Simulation summary

1. Ti3Ge2 [#127]: GGA-PBEsol magnetic moment 0.00 μB per atom
2. Ba6Tb2Al4O15 [#13]: r²SCAN volume 15.8 Å³ per atom
3. MgNi2O3(O2) [#63]: r²SCAN density 3.61 g/cm³, energy above competing phases 232 meV/atom, cohesive energy 4.36 eV/atom, states at Fermi level 0.39 per eV per atom
4. Ta24W7Bi [#69]: r²SCAN volume 17.7 Å³ per atom
5. Al2SiS [#122]: HSE formation energy -0.43 eV per atom
6. Ra4GeSiSe8 [#26]: r²SCAN+rVV10 formation energy -1.60 eV per atom
7. Hf5Si3N [#193]: r²SCAN formation energy -1.10 eV per atom
8. Sc3PtSi3 [Pnma]: r²SCAN shear modulus 82 GPa, Young's modulus 202 GPa
9. Mg7TeBr12 [#148]: r²SCAN+rVV10 bulk modulus 27 GPa
10. CdAl4As3PSe [R3m]: HSE calculated band gap 2.12 eV
11. Ba2Ta2O7 [#63], Hf atom occupying a Ta lattice site (HfTa): the study of a defect in HSE06 (with r²SCAN's lattice and size correction) defect's donor level by HSE06, below the conduction-band bottom 2.82 eV, defect's acceptor level by HSE06, above the valence-band top 1.66 eV, defect's deepest level by HSE06, from the nearer band edge 1.66 eV
12. TaReSi [#46]: r²SCAN bulk modulus 273 GPa
13. Bi4As2Se3 [#164]: r²SCAN+rVV10 mean surface energy of the equilibrium shape 0.38 J/m², share of the equilibrium shape on its main form of face 44 %, flatness of the equilibrium shape 2.3, elongation of the equilibrium shape 1, sphericity of the equilibrium shape 0.829, formation energy of a 5 nm particle -0.139 eV per atom
14. La17MnSn6O36 [#1]: r²SCAN Debye mean of the sound speeds 2.66 km/s, highest sound speed in any direction 5.30 km/s, lowest sound speed in any direction 2.04 km/s, acoustic impedance of a polycrystal 29.3 MRayl, least lattice thermal conductivity at 300 K by Cahill's model 0.74 W/(m K)
15. HgCd5O6 [#12]: HSE calculated least direct gap 0.33 eV, calculated band gap with spin-orbit coupling 0.23 eV
16. Ti2Ru [I4/mmm], (103) surface: r²SCAN work function 4.55 eV